Computed values

Q: What does rVV10 give for a nanosheet of VPt<sub>3</sub>S<sub>4</sub>Se<sub>4</sub> [Pm] (1 layer)?
A: The maximum site-projected spin moment is 1.089 μB.

Task: estimate the HSE06 hybrid DFT result for NiPt<sub>2</sub>AgCu<sub>4</sub> [Pmm2].
Answer: electronic density of states near the Fermi level (within about 0.4 eV) 0.399 states/eV per atom and energy of mixing ΔE<sub>mix</sub> (reference states: Ni<sub>3</sub>AgCu<sub>4</sub> and Pt<sub>3</sub>AgCu<sub>4</sub>, both in space group Pmm2) 34.00 meV atom⁻¹